LAK predicts that LiNaO4W in I-4 (remark: doubtful: it includes the strain energy of another functional's geometry) has a formation enthalpy of -2.38 eV/atom.
PET-MAD-S 1.6 (machine-learned potential) gives La2SSe2 in C2/m a B0 of 36 GPa.
SevenNet-l3i5 (machine-learned potential) gives As2BaNb in P63/mmc a B0 of 63 GPa.
HSE03+SOC gives C4SiTa2Zr4 in C2/m (8 GPa) a N(E) within ~0.4 eV of EF of 0.284 states/eV per atom.
PBEsol predicts that Fe2Ni3Pt2 in Cmmm has a total magnetic moment per atom of 1.11 μB/atom.
LDA predicts that BGaN2 in P3m1 (+2% biaxial strain in (0001), no Poisson relaxation) has a hole effective mass mh* harmonically averaged over directions of 0.701 m₀, an E(ε) − E(0) of 12.05 meV/atom and a half-trace of the in-plane stress tensor (compression negative) of 10.96 GPa.
BEEF-vdW predicts that Ba2FeO6Sc in P4/mmm (FM configuration) has a theoretical band gap of 0.00 eV.
QSGW gives O7Sb2Zn2 in C2/m (ε_[001] = -1.2%, uniaxial) a theoretical band gap of 5.11 eV.
MS-PBEl predicts that CoPtRh3Al3 in P4mm has a mean atomic volume of 13.1 Å³ per atom.
evGW@r²SCAN gives Ba2AgLiTe2F2 in P-4m2 (+6.75% shear strain between [001] and [100]) a theoretical band gap of 3.67 eV.
r²SCAN gives C2GePb in P3m1 a N(E) within ~0.4 eV of EF of 0.113 states/eV per atom.
PBEsol gives Au3Cr5 in P4/mmm (remark: doubtful) a shear sound speed (polycrystalline) of 2.143 km s⁻¹ and a Debye temperature from elastic wave velocities of 295.0 K.
r²SCAN+rVV10 predicts that Sr4In2Zn6Sn3Ge5 in Fmm2 (-1.5% biaxial strain in the (001) plane) has a mean atomic volume of 22.3 Å³ per atom.
HSE06 gives Nb3P4Ti in Pmm2 a N(E) within ~0.2 eV of EF of 0.344 states/eV per atom.
SevenNet-0 (machine-learned potential) gives CoPd2Sb8 in P-1 (remark: doubtful: it relaxed to a cell whose proportions differ from the given one's by over 8%) a formation enthalpy of -0.23 eV/atom.
r²SCAN predicts that BaSrAu2Si2 in P-6m2 has a formation enthalpy of -0.69 eV/atom.
PBEsol predicts that BiCs6S6Sb in R3m (remark: without LO-TO splitting) has a highest phonon wavenumber at q = 0 (without LO–TO splitting) of 335 1/cm.
MACE-MPA-0 (machine-learned potential) predicts that BaSrTaNbO6 in F-43m has a mean atomic volume of 13.9 Å³ per atom.
r²SCAN predicts that Cu4P3S4 in P-1 has a unit-cell parameter a of 6.337 Å, a b of 6.856 Å, a lattice parameter c of 10.20 Å, a volumetric mass density of 3.939 g/cm3, a mean nearest-neighbour distance of 2.147 Å and a shortest bond length from Cu to its first coordination sphere of 2.194 Å.
WC gives Mo4NiTa in P3m1 a theoretical band gap of 0.00 eV.
SOGGA gives C3Ge4Si6Sn in R3m a N(E) within ~0.4 eV of EF of 0.110 states/eV per atom.
rVV10 gives S8SnV2W in P2/m a ⟨d⟩ from the W site to its 6 NNs of 2.462 Å.
r²SCAN+D3(BJ) predicts that C16H10ZnN4O2 in P-1 has a hole effective mass mh* harmonically averaged over directions of 2.394 m₀.
HSE12s gives fluorite-type PtAl2 in Fm-3m a theoretical band gap of 0.00 eV. Measurements on it find a band gap of 0 eV (a metal, no gap).